Calculated properties

Within optB88-vdW, neutral nickel on the zirconium site in Ni$_{5}$ZrAs in P4/mmm (28 atoms per supercell, pure elements as reference) (remark: doubtful: it includes the strain energy of another functional's geometry) is found to have a formation energy of 1.8 eV.
Within DFT (r2SCAN), neutral ruthenium on the vanadium site (site 1 of 2) in Ir$_{3}$Ru$_{3}$V$_{2}$ in Pm (32 atoms per supercell, pure elements as reference) is found to have a formation energy of 0.8 eV.